Simulation summary

We ran HSEsol on the (111) surface of TiRh3 [Pm-3m] (d_slab = 11.0 Å) and found that its work function is 4.62 eV.

When the (11-20) surface of CoPdSi4 [R-3m] (d_slab = 3.9 Å) is calculated with GAM, the work function is 4.54 eV.

We ran HISS on the (100) surface of LaIr2GeSi [I4mm] (12.4 Å film) and found that its work function is 4.35 eV.

When the (101) surface of L10 VPt (d_slab = 6.6 Å) is calculated with r²SCAN+D3(BJ)-ATM, the work function is 5.04 eV.

We ran DFT (PBEsol) on the (110) surface of Fe5Co4Ni [P4/m] (8.8 Å film) and found that its work function is 4.33 eV.

When a slab model of the (110) surface of ZrTe (with a thickness of about 10 Å) is calculated with DFT-LDA, the work function is 4.16 eV.

We ran r²SCAN+rVV10 on the (110) surface of Ni3InAl2 [P4/mmm] (8.3 Å film) and found that its work function is 4.73 eV.

When the (10-10) surface of Nb [P63/mmc] (d_slab = 4.7 Å) is calculated with DFT (r2SCAN), the work function is 3.88 eV. As measured, Nb (bcc, Im-3m) has a work function of 3.99 eV (thermal work function).